DFT results

DFT (PBEsol) predicts that the band of the antisymmetric Si-O stretch of O bonded to two Si (one mode per cell) at the reacting site after the step O-H* + SiMe3Cl → O-SiMe2Cl* + CH4 on OH-terminated α-cristobalite SiO2(101) with 4.9 single Si-OH groups per nm² (in-plane cell area of 1.6 nm²) (remark: such values missed their lab check in r2SCAN+rVV10; the product may have lower forms) has a harmonic wavenumber of 1104 cm^-1.

r2SCAN meta-GGA gives a defect pair of substitutional C and N in an interstitial position in elemental silicon (charge -1, Cs symmetry, local vibrational mode: the 2nd highest of 5) a harmonic wavenumber of 724 cm^-1, a harmonic vibrational frequency (64-site supercell, single k-point) of 723 cm^-1, a harmonic LVM frequency (defect nitrogen as ¹⁵N instead of ¹⁴N) of 723 cm^-1 and a harmonic wavenumber ν̃ with the defect's carbon-12 atom replaced by carbon-13 of 705 cm^-1.